{"formula": "KSrFeH7", "sg": "No. 81", "case": "NSP calculation", "xc": "r2SCAN", "density [g/cm³]": 2.73, "cohesive energy [eV/atom]": 2.68}
{"formula": "CsBiCl6", "sg": "R-3", "xc": "r2SCAN+rVV10", "net moment [μB/atom]": 0.0}
{"formula": "CsNaCa2Bi2", "sg": "No. 164", "xc": "HSE06", "computed least direct gap [eV]": 1.23}
{"formula": "LiZnSbO4", "sg": "No. 74", "xc": "r2SCAN+rVV10", "density [g/cm³]": 5.64, "energy above competing phases [meV/atom]": 36, "cohesive energy [eV/atom]": 4.31}
{"formula": "GdYSc4Al4", "sg": "No. 118", "xc": "r2SCAN", "net moment [μB/atom]": 0.0}
{"formula": "KTlPbO2", "sg": "No. 12", "xc": "r2SCAN+rVV10", "density [g/cm³]": 7.77, "cohesive energy [eV/atom]": 3.62}
{"formula": "LiCoAs", "sg": "P4/nmm", "xc": "r2SCAN", "density [g/cm³]": 5.43, "energy above competing phases [meV/atom]": -8, "states at Fermi level [per eV per atom]": 0.54}
{"formula": "Zn3Sn3As2P4", "sg": "Cm", "xc": "r2SCAN", "energy of formation [eV/atom]": -0.2}
{"formula": "FeS16", "sg": "P-4", "xc": "PBE", "computed least direct gap [eV]": 0.82}
{"formula": "Ba2Al4GeSi3", "sg": "No. 99", "xc": "r2SCAN", "net moment [μB/atom]": 0.0}
{"formula": "NaBaGdTe3", "sg": "No. 63", "xc": "PBE", "energy of formation [eV/atom]": -1.4}
{"formula": "Ca3RhO6", "sg": "No. 167", "case": "transition: Néel", "xc": "r2SCAN linear response, Monte Carlo", "Néel temperature by linear response [K]": 78}